At the PET-OMat-S (machine-learned potential) level, PdNiGe (P3m1) shows a min. optical phonon freq. at Γ (imag. as negative) of 80.57 cm^-1.

At the GFN1-xTB (tight binding) level, ordered Si₀.₃₇₅Ge₀.₆₂₅ (P4̄3m) (biaxial ε_∥ = -1%, (001) plane) shows a min. optical phonon freq. at Γ (imag. as negative) of 67.04 cm^-1.

According to GFN1-xTB (tight binding), Al₃As₂P (P3m1) has a min. optical phonon freq. at Γ (imag. as negative) of 45.73 cm^-1.

At the MACE-MPA-0 (machine-learned potential) level, RuNiAl2 (P4/mmm) (+3% shear strain between [100] and [001]) shows a min. optical phonon freq. at Γ (imag. as negative) of 149.5 cm^-1.

At the GGA-PBE level, anatase-type SnO₂ (I4₁/amd) shows a min. optical phonon freq. at Γ (imag. as negative) of 139.8 cm^-1, a relative permittivity ε_r (electronic contribution, averaged over directions) of 4.301 and a n_avg (long-wavelength limit, mean over directions) of 2.074. Experimentally, SnO2 (rutile, P42/mnm) has an electronic permittivity of 4 (directional average). Experimentally, SnO2 (tetragonal, P42/mnm) has a refractive index of 1.997 (293 K).

At the LDA level, MgCdNF (P3m1) (remark: doubtful) shows a min. optical phonon freq. at Γ (imag. as negative) of 70.93 cm^-1.

According to GGA-PBEsol, tetragonal SnTiO₃ (P4mm) has a min. optical phonon freq. at Γ (imag. as negative) of 72.11 cm^-1, a relative permittivity ε_r (electronic contribution, averaged over directions) of 7.085, a n_avg (long-wavelength limit, mean over directions) of 2.662 and a Δn (n_e − n_o) of -0.026.

According to GGA-PBE, VSi2 (I4/mmm) (remark: doubtful: differences from other cells or methods may come from unequal k-meshes, smearings or other settings) has a min. optical phonon freq. at Γ (imag. as negative) of 292.7 cm^-1.

At the GGA-PBEsol level, MgSnN₂ (P3m1) shows a min. optical phonon freq. at Γ (imag. as negative) of 125.9 cm^-1.

At the PET-OMat-S (machine-learned potential) level, Hf2GeSiO8 (P-4m2) shows a min. optical phonon freq. at Γ (imag. as negative) of -32.04 cm^-1.

At the rigid-ion Morse (force field) level, argutite (GeO₂) shows a min. optical phonon freq. at Γ (imag. as negative) of 217.9 cm^-1.

At the PBE+D3(BJ) level, WSeTe (P63mc) (+2% uniaxial strain along [11-20]) shows a min. optical phonon freq. at Γ (imag. as negative) of 26.64 cm^-1.

At the MACE-MPA-0 (machine-learned potential) level, ordered Cd₀.₅Zn₀.₅S (P4̄m2) (uniaxial strain ε = -1.5% along [100]) shows a min. optical phonon freq. at Γ (imag. as negative) of 66.65 cm^-1.

At the GGA-PBE level, Sc₃GaSi (Pm3̄m) shows a min. optical phonon freq. at Γ (imag. as negative) of -28.72 cm^-1.

According to vdW-DF, SnOS (P3m1) has a min. optical phonon freq. at Γ (imag. as negative) of 214.7 cm^-1.

According to GFN1-xTB (tight binding), SnGeSi6 (R3m) (+3.6% biaxial strain in the (0001) plane, other dimensions held) has a min. optical phonon freq. at Γ (imag. as negative) of 77.07 cm^-1.